DFT-HSE06 run on PdCo7Si2Ge2 (#6) (remark: doubtful: the cells may be in different spin or electronic states, so their differences needn't come from the stated change) finished: near-Fermi-level density of states (DOS, window half-width ≈ 0.4 eV) = 0.193 states/eV per atom, spin polarization around the Fermi energy = 11.63 %, maximum site-projected spin moment = 1.748 μB
DFT-PBEsol run on Rb2KAt3 (P-3m1), (11-20) surface, 7.8 Å film finished: surface energy per unit area = 0.17 J/m^2